Computed values

ZnAlSbTe (Pca21), Zr on Al's site
functional: the study of a defect in HSE06 (with r²SCAN+rVV10's lattice and size correction)
EC − ED for Zr (HSE06): 1.01 eV
acceptor transition level of the defect above the valence band maximum (HSE06): 1.79 eV
HSE06 ionization energy of the deepest defect level, measured from the nearer band edge: 1.01 eV